Calculated properties

Within PBE0-D3(BJ)//ωB97X-D3(BJ), the gas-phase abstraction Cu(P(CH3)3)Cp + NH2 → Cu(P(CH2)(CH3)2)Cp + NH3 (remark: the same calculation in ωB97M-V missed its lab check on activation energies) is found to have an enthalpic barrier at 298 K from infinitely separated reactants along the doublet reaction path of -29.2 kJ/mol.

Within r2SCAN-D4//ωB97X-D3(BJ), the gas-phase oxidative addition Ir(EtCp)(CO) + H2O → IrH(EtCp)(OH)(CO) (remark: the same calculation in ωB97M-V missed its lab check on activation energies; strong spin-orbit coupling is left out) is found to have an enthalpy of activation at 298 K (triplet pathway, from separated reactants) of 99.9 kJ/mol.

Within PBE0-D3(BJ)//ωB97X-D3(BJ), the gas-phase ligand exchange MoBr4 + SiH3N(CH3)2 → Mo(N(CH3)2)Br3 + SiH3Br (remark: not checked against measurements; a lower saddle may exist) is found to have an enthalpy of activation at 298 K (triplet pathway, from separated reactants) of -4.2 kJ/mol.

the gas-phase protolysis TaCp(CO)4 + HBr → TaBr(CO)4 + CpH was studied in ωB97M-V//ωB97X-D3(BJ) (remark: this method missed its lab check on activation energies), where its activation enthalpy at 298 K relative to the separated reactants on the singlet surface equals 136.1 kJ/mol.

Within PW6B95-D3(BJ)//ωB97X-D3(BJ), the gas-phase reaction Al(CH3CH(CH3)O)(CH3)2 + SiCl(OSiH3)3 → Al(CH3CH(CH3)O)(CH3)Cl + Si(CH3)(OSiH3)3 (second reactant: a molecular model of a chloride; surface modeled: silica) (remark: not checked against measurements; another of the model's groups binds in the highest saddle, which may lie too low) is found to have an activation enthalpy at 298 K relative to the separated reactants on the singlet surface of 28.6 kJ/mol.

the abstraction In(CH3)3(g) + F(g) → In(CH2)(CH3)2(g) + HF(g) was studied in PW6B95-D3(BJ)//ωB97X-D3(BJ) (remark: the same calculation in ωB97M-V missed its lab check on activation energies; the saddle lies below the separated products), where its enthalpic barrier at 298 K from infinitely separated reactants along the doublet reaction path equals -161.9 kJ/mol.

Within PBE0-D3(BJ)//ωB97X-D3(BJ), the gas-phase ligand exchange between Hf(N(CH3)2)4 and SiHCl3 yielding Hf(N(CH3)2)3(SiCl3) and HN(CH3)2 (remark: not checked against measurements; the saddle lies below the separated products) is found to have an activation enthalpy at 298 K relative to the separated reactants on the singlet surface of 26.7 kJ/mol.

Within ωB97M-V//ωB97X-D3(BJ), the gas-phase abstraction Rh(EtCp)(cod) + H → Rh(cyclo[C(CH2CH2)CHCHCHCH])(cod) + H2 (cod: 1,5-cyclooctadiene) (remark: this method missed its lab check on activation energies) is found to have an enthalpic barrier at 298 K from infinitely separated reactants along the doublet reaction path of 36.2 kJ/mol.

the reaction of WO(NH2)3F with NH3 to form WO(NH2)4 and HF in the gas phase was studied in PW6B95-D3(BJ)//ωB97X-D3(BJ) (remark: the same calculation in ωB97M-V missed its lab check on activation energies; the saddle lies below the separated products), where its activation enthalpy at 298 K relative to the separated reactants on the singlet surface equals 75.5 kJ/mol.

the gas-phase abstraction Ir(acac)(cod) + CH3 → Ir(cyclo[CH2CH2CHCHCH2CHCHCH])(acac) + CH4 (acac: acetylacetonate, cod: 1,5-cyclooctadiene) was studied in PW6B95-D3(BJ)//ωB97X-D3(BJ) (remark: the same calculation in ωB97M-V missed its lab check on activation energies), where its enthalpic barrier at 298 K from infinitely separated reactants along the doublet reaction path equals 24.1 kJ/mol.

Within PBE0-D3(BJ)//ωB97X-D3(BJ), the reaction of Si(OCH3)4 with HBr to form SiBr(OCH3)3 and CH3OH in the gas phase (remark: the same calculation in ωB97M-V missed its lab check on activation energies) is found to have an activation enthalpy at 298 K relative to the separated reactants on the singlet surface of 60.6 kJ/mol.

Within PW6B95-D3(BJ)//ωB97X-D3(BJ), the ligand redistribution Ti(CH3)Cl3(g) + Zn(C2H5)2(g) → Ti(C2H5)Cl3(g) + Zn(C2H5)(CH3)(g) (remark: not checked against measurements; a lower saddle may exist) is found to have an activation enthalpy at 298 K relative to the separated reactants on the singlet surface of 10.1 kJ/mol.

Within CCSD(T)//ωB97X-D3(BJ), the gas-phase addition MoOCl3 + HI → Mo(OH)Cl3I (remark: not checked against measurements; its basis overbinds saddles with such heavy atoms, so the barrier is probably too low) is found to have an enthalpic barrier at 298 K from infinitely separated reactants along the doublet reaction path of 52.5 kJ/mol.

Within ωB97M-V//ωB97X-D3(BJ), the gas-phase protolysis Ti(N(CH3)2)2Cl2 + HI → Ti(N(CH3)2)Cl2I + HN(CH3)2 (remark: this method missed its lab check on activation energies) is found to have an activation enthalpy at 298 K relative to the separated reactants on the singlet surface of -10.5 kJ/mol.

the gas-phase protolysis Ir(EtCp)(CO)2 + HCl → IrCl(CO)2 + EtCpH (EtCpH: 1-ethylcyclopentadiene) was studied in PW6B95-D3(BJ)//ωB97X-D3(BJ) (remark: the same calculation in ωB97M-V missed its lab check on activation energies; a lower saddle may exist), where its activation enthalpy at 298 K relative to the separated reactants on the singlet surface equals 114.3 kJ/mol.

Within r2SCAN-D4//ωB97X-D3(BJ), the gas-phase protolysis NiCp2 + HBr → NiCpBr + CpH (remark: the same calculation in ωB97M-V missed its lab check on activation energies; part of the path wasn't followed, so the barrier may be higher) is found to have an enthalpy of activation at 298 K (triplet pathway, from separated reactants) of 45.7 kJ/mol.

the gas-phase ligand transfer Nb(N(CH3)2)5 + Si2H6 -> NbH(N(CH3)2)4 + CH3N(CH3)SiH2SiH3 was studied in ωB97M-V//ωB97X-D3(BJ) (remark: not checked against measurements), where its activation enthalpy at 298 K relative to the separated reactants on the singlet surface equals 43.3 kJ/mol.

the abstraction reaction GeH4 + CF3 → GeH3 + CHF3 in the gas phase was studied in PW6B95-D3(BJ)//ωB97X-D3(BJ) (remark: the same calculation in ωB97M-V missed its lab check on activation energies), where its enthalpic barrier at 298 K from infinitely separated reactants along the doublet reaction path equals 4.8 kJ/mol.

Within PBE0-D3(BJ)//ωB97X-D3(BJ), the oxidative addition [Rh(Me-amd)(CO)2] + H2O → [RhH(Me-amd)(OH)(CO)2] in the gas phase (Me-amd: N,N'-dimethylacetamidinate) (remark: the same calculation in ωB97M-V missed its lab check on activation energies) is found to have an activation enthalpy at 298 K relative to the separated reactants on the singlet surface of 173.8 kJ/mol.

Within PW6B95-D3(BJ)//ωB97X-D3(BJ), the protolytic cleavage of a ligand from NbBr5 by CH3CH(CH3)OH yielding Nb(CH3CH(CH3)O)Br4 and HBr in the gas phase (remark: the same calculation in ωB97M-V missed its lab check on activation energies) is found to have an activation enthalpy at 298 K relative to the separated reactants on the singlet surface of -7.3 kJ/mol.

Within r2SCAN-D4//ωB97X-D3(BJ), the abstraction Si(CH3)4(g) + Cl(g) → Si(CH2)(CH3)3(g) + HCl(g) (remark: the same calculation in ωB97M-V missed its lab check on activation energies; the saddle lies below the separated products) is found to have an enthalpic barrier at 298 K from infinitely separated reactants along the doublet reaction path of -47.9 kJ/mol.

Within PW6B95-D3(BJ)//ωB97X-D3(BJ), the gas-phase proton-transfer ligand exchange between SiI2(CH3)(N(CH3)2) and HI forming SiI3N(CH3)2 + CH4 (remark: the same calculation in ωB97M-V missed its lab check on activation energies) is found to have an activation enthalpy at 298 K relative to the separated reactants on the singlet surface of 173.7 kJ/mol.

Within PBE0-D3(BJ)//ωB97X-D3(BJ), the gas-phase protolysis TiF2I2 + HF → TiF3I + HI (remark: the same calculation in ωB97M-V missed its lab check on activation energies) is found to have an activation enthalpy at 298 K relative to the separated reactants on the singlet surface of 23.1 kJ/mol.

the gas-phase abstraction Co(Me-amd)2 + H → Co(CH3NC(CH3)NCH2)(Me-amd) + H2 (Me-amd: N,N'-dimethylacetamidinate) was studied in PW6B95-D3(BJ)//ωB97X-D3(BJ) (remark: the same calculation in ωB97M-V missed its lab check on activation energies; spin-contaminated; part of the path wasn't followed, so the barrier may be higher), where its enthalpy of activation at 298 K (triplet pathway, from separated reactants) equals -26.9 kJ/mol.

the abstraction Zn(CH3)2(g) + O(g) → Zn(CH2)(CH3)(g) + OH(g) was studied in CCSD(T)//ωB97X-D3(BJ) (remark: the same calculation in ωB97M-V missed its lab check on activation energies; the saddle lies below the separated products; its basis overbinds saddles with such heavy atoms, so the barrier is probably too low), where its enthalpy of activation at 298 K (triplet pathway, from separated reactants) equals -47.4 kJ/mol.

Within CCSD(T)//ωB97X-D3(BJ), the reaction of Ti(CH3O)2Cl2 with CH3OH to form Ti(CH3O)3Cl and HCl in the gas phase (remark: the same calculation in ωB97M-V missed its lab check on activation energies; the saddle lies below the separated products; its basis overbinds saddles with such heavy atoms, so the barrier is probably too low) is found to have an activation enthalpy at 298 K relative to the separated reactants on the singlet surface of 7.1 kJ/mol.

Within PW6B95-D3(BJ)//ωB97X-D3(BJ), the reaction of Pt(CH3O)(CH3)(CO)2 with CH3OH to form Pt(CH3O)2(CO)2 and CH4 in the gas phase (remark: the same calculation in ωB97M-V missed its lab check on activation energies) is found to have an activation enthalpy at 298 K relative to the separated reactants on the singlet surface of 192.2 kJ/mol.

the gas-phase abstraction WO2Cl2 + GeH3 → WO2Cl + GeH3Cl was studied in PBE0-D3(BJ)//ωB97X-D3(BJ) (remark: the same calculation in ωB97M-V missed its lab check on activation energies; the saddle lies below the separated products; strong spin-orbit coupling is left out), where its enthalpic barrier at 298 K from infinitely separated reactants along the doublet reaction path equals 7.1 kJ/mol.

the gas-phase protolysis WOCl3F + HCl → WOCl4 + HF was studied in CCSD(T)//ωB97X-D3(BJ) (remark: the same calculation in ωB97M-V missed its lab check on activation energies; its basis overbinds saddles with such heavy atoms, so the barrier is probably too low), where its activation enthalpy at 298 K relative to the separated reactants on the singlet surface equals 42.3 kJ/mol.

Within PBE0-D3(BJ)//ωB97X-D3(BJ), the gas-phase oxidative addition Ir(hfac)(CO) + CH3CH2I → Ir(C2H5)(hfac)I(CO) (hfac: hexafluoroacetylacetonate) (remark: the same calculation in ωB97M-V missed its lab check on activation energies; backside and radical paths weren't searched) is found to have an activation enthalpy at 298 K relative to the separated reactants on the singlet surface of -78.1 kJ/mol.

Within PW6B95-D3(BJ)//ωB97X-D3(BJ), the gas-phase ligand exchange Ni(CH2CHCH2)Cp + SiH2I2 → NiCpI + SiH2ICH2CHCH2 (remark: not checked against measurements) is found to have an enthalpy of activation at 298 K (triplet pathway, from separated reactants) of 69.5 kJ/mol.

the gas-phase protolysis Mo((CH3)3CN)2(N(CH3)2)2 + CH3CH(CH3)OH → Mo(CH3CH(CH3)O)((CH3)3CN)2(N(CH3)2) + HN(CH3)2 was studied in ωB97M-V//ωB97X-D3(BJ) (remark: this method missed its lab check on activation energies), where its activation enthalpy at 298 K relative to the separated reactants on the singlet surface equals -1.1 kJ/mol.